crystal & space group & case & functional & result \\
\hline
ScMoNi6 & Pmm2 & chromium dopant on a molybdenum site, 1 out of 4 & r²SCAN & density of states within about 0.4 eV of the Fermi level 0.870 states/eV per atom; spin polarisation near the Fermi level 4.39 %; net spin moment of the cell 3.574 μB; largest spin moment on one atom 2.743 μB \\
Ti4SiC2Sb & P-6m2 & neutral missing carbon atom, 32-atom simulation cell & r²SCAN & mean outward shift of the defect site's first shell of neighbours 0.063 Å; largest shift of a host atom 0.066 Å \\
ordered Si0.5Ge0.5 (010) surface & Pnnm & H-terminated 11.8 Å slab & r²SCAN & surface energy relative to the bulk and H2 molecules 0.228 J/m² \\
TaNb2MoGe8 & Pm & neutral Ta interstitial, 24-atom cell & r²SCAN & density of states within about 0.4 eV of the Fermi level 0.223 states/eV per atom \\